With r2SCAN meta-GGA, we obtain for CuLuO2 in P63/mmc a ρ of 7.76 g/cc, a formation energy with respect to competing phases of 31 meV atom⁻¹ and an atomization energy per atom of 6.05 eV per atom.
Calculations on Bi4Au3Y3 in P3m1 with r2SCAN+rVV10 yield a ρ of 9.77 g/cc, a formation energy with respect to competing phases of 128 meV atom⁻¹, an atomization energy per atom of 4.10 eV per atom and a density of states at the Fermi energy of 0.24 per eV per atom.
With r2SCAN+rVV10, we obtain for BaAs in P-62m a ρ of 4.93 g/cc, a formation energy with respect to competing phases of 1 meV atom⁻¹ and an atomization energy per atom of 3.95 eV per atom.
With r2SCAN meta-GGA, we obtain for ScLiO2 in I41/amd a ρ of 3.44 g/cc, a formation energy with respect to competing phases of -68 meV atom⁻¹ and an atomization energy per atom of 6.06 eV per atom.
Calculations on SnRhZrLi in F-43m with r2SCAN+rVV10 yield a ρ of 8.02 g/cc, a formation energy with respect to competing phases of -117 meV atom⁻¹ and an atomization energy per atom of 5.06 eV per atom.
Calculations on Ga2AuAgTe4 in I-4 with r2SCAN meta-GGA yield a ρ of 6.53 g/cc, a formation energy with respect to competing phases of 16 meV atom⁻¹ and an atomization energy per atom of 2.93 eV per atom.
Experiment gives Be3P2 (α, Ia-3) a density of 2.25 g/cm³. Calculations on Be3P2 in P-421m with r2SCAN+rVV10 yield a ρ of 2.33 g/cc, a formation energy with respect to competing phases of 6 meV atom⁻¹ and an atomization energy per atom of 4.08 eV per atom.
As measured, W5Si3 (I4/mcm) has a density of 14.56 g/cm³ (W5Si3-type, D8m, X-ray). Calculations on D8m W5Si3 with r2SCAN meta-GGA yield a ρ of 14.58 g/cc, a formation energy with respect to competing phases of 20 meV atom⁻¹, an atomization energy per atom of 6.89 eV per atom and a density of states at the Fermi energy of 0.46 per eV per atom.
Calculations on WTaN2 in Pnma with r2SCAN meta-GGA yield a ρ of 15.58 g/cc, an atomization energy per atom of 7.15 eV per atom and a density of states at the Fermi energy of 0.166 per eV per atom.
Calculations on Al4As2S3 in Cc with r2SCAN+rVV10 yield a ρ of 2.92 g/cc and an atomization energy per atom of 4.31 eV per atom.
Calculations on Ti3ZrN3 in C2/m with r2SCAN meta-GGA yield a ρ of 5.65 g/cc, a formation energy with respect to competing phases of 27 meV atom⁻¹ and a density of states at the Fermi energy of 0.46 per eV per atom.
With r2SCAN meta-GGA, we obtain for Ir2RhNi2 in C2/m a ρ of 15.79 g/cc, a formation energy with respect to competing phases of 32 meV atom⁻¹, an atomization energy per atom of 5.79 eV per atom and a density of states at the Fermi energy of 1.09 per eV per atom.